Simulation summary

HfZr2Se3Te3 [P3m1] was studied in r2SCAN+D3(BJ), where its theoretical electronic band gap equals 0.00 eV.
La2Rh [Pnnm] was studied in PBEsol, where its electron-phonon resistivity at 300 K equals 78.8 micro-ohm cm.
Within PBEsol, IrPtSi2 [Pmc21] is found to have a compression modulus of 218 GPa.
Within vdW-DF3-opt1, MgCd4S3Te2 [I-4m2] is found to have a theoretical minimum vertical band gap of 0.778 eV.
beta-gallium selenide [P63/mmc] (-0.75% axial strain in the [1-100] direction) was studied in HSE06+D3, where its min. optical phonon freq. at Γ (imag. as negative) equals 11.14 cm⁻¹.
Nb5WC3N3 [P3m1] was studied in TPSS, where its E_f equals -0.80 eV per atom.
In4BAs3Sb2 [Cm] was studied in PET-OMat-S (machine-learned potential), where its volume per atom equals 28.2 Å³ per atom.
Within PBEsol, IrAgCu2 [P4/mmm] is found to have a volume per atom of 13.4 Å³ per atom.